Simulation summary

La5Ag (No. 123) | r2SCAN | density of states within about 0.4 eV of the Fermi level 1.373 states/eV per atom
W4MoSi10 (No. 12) | SCAN+rVV10 | density of states within about 0.4 eV of the Fermi level 0.095 states/eV per atom
AlB2-type CrB2 (P6/mmm), Ti substituting for Cr, 1 in 8 | LDA | density of states within about 0.4 eV of the Fermi level 0.708 states/eV per atom | spin polarisation near the Fermi level 10.37 % | net spin moment of the cell 0.837 μB | largest spin moment on one atom 0.559 μB
LaRhGa5 (No. 123), Zn incorporated on the Ga sublattice (Zn_{Ga}) (12-fold site), 1 in 20 | HSE06 | density of states within about 0.4 eV of the Fermi level 0.262 states/eV per atom
Ti3CN2 (No. 129) | optB88-vdW | density of states within about 0.4 eV of the Fermi level 0.349 states/eV per atom
MnNi2Al4 (No. 166) | HSE06 | density of states within about 0.4 eV of the Fermi level 0.226 states/eV per atom | spin polarisation near the Fermi level 22.12 % | largest spin moment on one atom 3.697 μB
Zr3TiPt4Pd8 (I4/mmm) | HISS (remark: doubtful: the average over energy may be far from the value at the Fermi level itself, and can even change the other way) | density of states within about 0.4 eV of the Fermi level 0.241 states/eV per atom
Y6Zn5Sn (No. 71), Sc incorporated on the Y sublattice (Sc_{Y}) (next to 1 Sn, 6 Y and 7 Zn), 16.7% Sc | HSE06 | density of states within about 0.4 eV of the Fermi level 0.531 states/eV per atom
Ta4NbV3C8 (No. 25), P incorporated on the C sublattice (P_{C}) (site 4 of 6), 1 in 16 | r2SCAN | density of states within about 0.4 eV of the Fermi level 0.395 states/eV per atom
Ti4Nb3VN8 (No. 8) | PBEsol | density of states within about 0.4 eV of the Fermi level 0.454 states/eV per atom
Cu8AgPd5In6Sn4 (Pm) | HSE06 | density of states within about 0.4 eV of the Fermi level 0.305 states/eV per atom
SrCa2Zn2 (No. 12), Na incorporated on the Sr sublattice (Na_{Sr}), 1 in 5 | SOGGA | density of states within about 0.4 eV of the Fermi level 0.845 states/eV per atom
Cu3AsSe4 (No. 215), P incorporated on the Se sublattice (P_{Se}), 25% P | AM05 | density of states within about 0.4 eV of the Fermi level 0.463 states/eV per atom
SrLaPd2As2 (No. 164), Na incorporated on the Sr sublattice (Na_{Sr}), 1 in 4 | TM (remark: doubtful) | density of states within about 0.4 eV of the Fermi level 0.359 states/eV per atom
Y2RhGa6 (No. 147), neutral vacancy on the Y sublattice (V_{Y}), 27-atom cell | MGGAC | density of states within about 0.4 eV of the Fermi level 0.461 states/eV per atom
TiNbMo6 (No. 123), neutral antisite Ti on the Nb sublattice (Ti_{Nb}), 32-atom cell | r2SCAN | density of states within about 0.4 eV of the Fermi level 0.664 states/eV per atom
SnGe14C (P3m1), neutral Ge vacancy (site 11 of 14), 48-atom cell | PBEsol | density of states within about 0.4 eV of the Fermi level 0.188 states/eV per atom
TiNb4TaC6 (No. 1), neutral vacancy on the Nb sublattice (V_{Nb}) (site 1 of 4), 36-atom cell | PBEsol (remark: doubtful: it relaxed to a cell whose proportions differ from the given one's by over 8%) | density of states within about 0.4 eV of the Fermi level 0.306 states/eV per atom
Hf2Ta2CN3 (P-3m1) | HSE06 | density of states within about 0.4 eV of the Fermi level 0.249 states/eV per atom
Ca5Bi3O12 (No. 189), neutral vacancy on the O sublattice (V_{O}) (5-fold site), 40-atom cell | HSE06 | density of states within about 0.4 eV of the Fermi level 0.028 states/eV per atom
CaY3Si8 (P-4m2), neutral Y vacancy (site 1 of 2), 24-atom cell | r2SCAN | density of states within about 0.4 eV of the Fermi level 0.297 states/eV per atom
Cu3SbSe4 (No. 31), neutral vacancy on the Se sublattice (V_{Se}) (site 2 of 3), 32-atom cell | HSE06 | density of states within about 0.4 eV of the Fermi level 0.096 states/eV per atom
Sc4Pt2AgCu (No. 166), neutral vacancy on the Pt sublattice (V_{Pt}), 32-atom cell | HSE06 | density of states within about 0.4 eV of the Fermi level 0.513 states/eV per atom
MgLaPtGe2 (No. 119), neutral antisite La on the Mg sublattice (La_{Mg}), 25-atom cell | HSEsol | density of states within about 0.4 eV of the Fermi level 0.222 states/eV per atom
Pt2Cu3 (Pm), neutral Cu vacancy (site 5 of 6), 30-atom cell | HISS | density of states within about 0.4 eV of the Fermi level 0.326 states/eV per atom
La6CO5 (No. 12) | optB88-vdW | density of states within about 0.4 eV of the Fermi level 0.379 states/eV per atom
Sc2MnCo2Al (No. 12) | PBEsol | density of states within about 0.4 eV of the Fermi level 1.013 states/eV per atom | spin polarisation near the Fermi level -18.09 % | largest spin moment on one atom 2.049 μB | energy of mixing from Sc2Mn3Al and Sc2Co3Al in the R-3m structure -1.725 meV/atom
MgScIr4Ga2 (P4/mmm) | LDA | density of states within about 0.4 eV of the Fermi level 0.218 states/eV per atom
BaPd2Bi3 (R-3m) | HISS | density of states within about 0.4 eV of the Fermi level 0.289 states/eV per atom
W3MoSi2C6 (No. 156) | r2SCAN | density of states within about 0.4 eV of the Fermi level 0.465 states/eV per atom
ScCoSn4 (No. 69) | r2SCAN | density of states within about 0.4 eV of the Fermi level 0.486 states/eV per atom
AuIn2 (Fm-3m), Ag substituting for In, 3.12% Ag | r2SCAN (remark: doubtful) | density of states within about 0.4 eV of the Fermi level 0.350 states/eV per atom